DFT results

Task: estimate the r²SCAN result for As diffusion along the Σ11 (113)[1-10] symmetric tilt grain boundary in fcc Rh (remark: this method missed its lab check).
Answer: energy of the substitutional As above the most stable state of As there 0.00 eV, energy of the pair of substitutional As and a vacancy on Rh sites above the most stable state of As there 1.16 eV and energy of the As interstitial or interstitialcy above the most stable state of As there 1.68 eV